DFT results

| crystal | space group | theory | result |
|---|---|---|---|
| Pt₂Y₃ | P4/mbm | r²SCAN | unscreened plasma energy of the conduction electrons 2.34 eV; lowest unscreened intraband plasma energy over electric-field directions 2.10 eV; lowest bulk plasmon energy 11.53 eV; plasmonic quality factor −ε_1/ε_2 at 633 nm 0.38; solar energy absorption of an opaque layer 41 %; visible light transmittance of a 10 nm film 33 % |
| Ta2Tc | I4/mmm | r²SCAN | unscreened plasma energy of the conduction electrons 5.77 eV; lowest unscreened intraband plasma energy over electric-field directions 4.41 eV; lowest bulk plasmon energy 15.20 eV; solar energy absorption of an opaque layer 42 %; visible light transmittance of a 10 nm film 14 %; spectral width of the hyperbolic regime 0.00 eV |
| VOSe | P3m1 | r²SCAN+rVV10 | unscreened plasma energy of the conduction electrons 2.65 eV; lowest unscreened intraband plasma energy over electric-field directions 0.96 eV; lowest bulk plasmon energy 19.14 eV; solar energy absorption of an opaque layer 58 %; visible light transmittance of a 10 nm film 42 %; spectral width of the hyperbolic regime 0.00 eV |
| RuPt8 | I4/mmm | r²SCAN | unscreened plasma energy of the conduction electrons 6.71 eV; lowest unscreened intraband plasma energy over electric-field directions 6.65 eV; plasmonic quality factor −ε_1/ε_2 at 633 nm 0.86; solar energy absorption of an opaque layer 23 %; visible light transmittance of a 10 nm film 15 %; spectral width of the hyperbolic regime 0.00 eV |
| TiRh4Pt4 | Cm | r²SCAN | unscreened plasma energy of the conduction electrons 3.84 eV; lowest unscreened intraband plasma energy over electric-field directions 3.60 eV; plasmonic quality factor −ε_1/ε_2 at 633 nm 0.48; solar energy absorption of an opaque layer 25 %; visible light transmittance of a 10 nm film 11 %; spectral width of the hyperbolic regime 0.00 eV |
| La₆C₂NF₃ | C2/m | r²SCAN | unscreened plasma energy of the conduction electrons 3.93 eV; lowest unscreened intraband plasma energy over electric-field directions 3.08 eV; lowest bulk plasmon energy 10.35 eV; solar energy absorption of an opaque layer 51 %; visible light transmittance of a 10 nm film 68 %; spectral width of the hyperbolic regime 0.00 eV |
| RuDyAsO | P4/nmm | r²SCAN | unscreened plasma energy of the conduction electrons 2.83 eV; lowest unscreened intraband plasma energy over electric-field directions 0.42 eV; lowest bulk plasmon energy 17.03 eV; solar energy absorption of an opaque layer 60 %; visible light transmittance of a 10 nm film 25 %; spectral width of the hyperbolic regime 0.35 eV |
| Sn₂Ir₂La | I4/mmm | r²SCAN | unscreened plasma energy of the conduction electrons 4.97 eV; lowest unscreened intraband plasma energy over electric-field directions 4.32 eV; lowest bulk plasmon energy 14.15 eV; solar energy absorption of an opaque layer 45 %; visible light transmittance of a 10 nm film 27 %; spectral width of the hyperbolic regime 0.00 eV |
| ZnNiY₂C | P4/mmm | r²SCAN | unscreened plasma energy of the conduction electrons 4.05 eV; lowest unscreened intraband plasma energy over electric-field directions 3.83 eV; lowest bulk plasmon energy 14.02 eV; solar energy absorption of an opaque layer 44 %; visible light transmittance of a 10 nm film 30 %; spectral width of the hyperbolic regime 0.00 eV |
| CaAgGa | Imm2 | r²SCAN | unscreened plasma energy of the conduction electrons 4.06 eV; lowest unscreened intraband plasma energy over electric-field directions 2.94 eV; lowest bulk plasmon energy 11.76 eV; plasmonic quality factor −ε_1/ε_2 at 633 nm 0.29; solar energy absorption of an opaque layer 39 %; visible light transmittance of a 10 nm film 23 % |
| Sc₄Sb₂AsTe | P2/m | r²SCAN | unscreened plasma energy of the conduction electrons 3.44 eV; lowest unscreened intraband plasma energy over electric-field directions 3.37 eV; lowest bulk plasmon energy 16.31 eV; solar energy absorption of an opaque layer 59 %; visible light transmittance of a 10 nm film 36 %; spectral width of the hyperbolic regime 0.00 eV |
| In₃Mg₂Sr₂ | Cmcm | r²SCAN | unscreened plasma energy of the conduction electrons 3.19 eV; lowest unscreened intraband plasma energy over electric-field directions 2.87 eV; lowest bulk plasmon energy 10.59 eV; solar energy absorption of an opaque layer 42 %; visible light transmittance of a 10 nm film 19 %; spectral width of the hyperbolic regime 0.00 eV |